Task: estimate the GGA-PBEsol result for In2PbCl6 (R3).
Answer: volumetric mass density 4.220 g/cm3, mean NN distance 2.622 Å, unit cell dimension a 7.132 Å, c-axis length 17.41 Å and mean Cl NN distance 2.525 Å